Calculated properties

When O interstitial defect near the interface between SiO2 and the underlying Si3N4 (0.5 Å into the amorphous SiO2 from interface 2, bonded to 2 Si at charge +2, bonded to 2 Si at charge -2, Fermi level at the VBM of amorphous Si3N4, against O2 molecules) is calculated with HSE06 (remark: one site in one model; includes a wider rearrangement of the stack; the defect moves or rebonds away from this site; not converged with the cell's size; not checked against measurements), the E_f (q = +2) is -1.06 eV.
When Al(C2H5)(acac) adsorbed on Al-terminated NiAl(100) (acac: acetylacetonate) is calculated with optB88-vdW//rev-vdW-DF2 (remark: the same calculation in rev-vdW-DF2 missed its lab check), the formation energy ΔEf with respect to solid aluminum and gaseous CH4, H2O and H2 is 1.32 eV.
When substitutional F at the O site in amorphous InGaZnO4 quenched at 3 K/ps (host O site (original neighbors: Ga 1.82 Å, Zn 1.91 Å, In 2.07 Å), Fermi level: CBM, references: 1/2 F2, 1/2 O2) is calculated with DD-PBE0 (remark: a learned potential made the glass; not checked against measurements; one site in one model), the E_f (q = +1) is 0.17 eV.
When CH3CHOH(ads) on Ru(0001) at a preadsorbed TMM coverage of 2.9 nm⁻² (1.02 nm² cell, tmm: trimethylenemethane) is calculated with optB88-vdW//rev-vdW-DF2 (remark: the same calculation in rev-vdW-DF2 missed its lab check on clean surfaces), the formation energy (gas-phase references: CH4, H2O, H2) is 2.29 eV and the E_ads − E_ads(clean surface), positive if weaker is 1.03 eV.